Calculated properties

| Compound | Space group | System | Functional | Remark | Result |
|---|---|---|---|---|---|
| anatase TiO2 | - | Pt-on-Ti substitution | HSE06 | - | nearest-neighbour distance dNN of Pt (neighbour: O), charge +1 1.93 Å; displacement of Pt from the lattice site in charge state +1 0.00 Å; nearest-neighbour distance dNN of Pt (neighbour: O), charge 0 1.98 Å; displacement of Pt from the lattice site in charge state 0 0.00 Å; nearest-neighbour distance dNN of Pt (neighbour: O), charge -2 1.94 Å; displacement of Pt from the lattice site in charge state -2 0.82 Å |
| magnesium oxide (MgO) | Fm-3m, No. 225 | Pt-on-Mg substitution | HSE06 | - | nearest-neighbour distance dNN of Pt (neighbour: O), charge -1 2.24 Å; displacement of Pt from the lattice site in charge state -1 0.00 Å; nearest-neighbour distance dNN of Pt (neighbour: O), charge -2 2.02 Å; displacement of Pt from the lattice site in charge state -2 0.87 Å |
| ZrO2 | P42/nmc | Pt on Zr's site | r2SCAN | this charge state isn't settled | nearest-neighbour distance dNN of Pt (neighbour: O), charge +6 1.89 Å; displacement of Pt from the lattice site in charge state +6 0.35 Å |
| bixbyite In2O3 | Ia-3 | interstitial Pt | HSE06 | - | nearest-neighbour distance dNN of Pt (neighbour: O), charge +4 2.03 Å; nearest-neighbour distance dNN of Pt (neighbour: O), charge +2 1.95 Å |
| zinc indium gallium oxide (ZnInGaO4) | R3m, No. 160 | Pt interstitial | DD-RSH-CAM | this charge state isn't settled | nearest-neighbour distance dNN of Pt (neighbour: O), charge +4 1.98 Å; nearest-neighbour distance dNN of Pt (neighbour: O), charge +2 1.98 Å |
| B4 ZnO | - | Pt-on-Zn substitution | DD-RSH-CAM | - | nearest-neighbour distance dNN of Pt (neighbour: O), charge 0 2.08 Å; displacement of Pt from the lattice site in charge state 0 0.35 Å; nearest-neighbour distance dNN of Pt (neighbour: O), charge -1 2.02 Å; displacement of Pt from the lattice site in charge state -1 0.79 Å |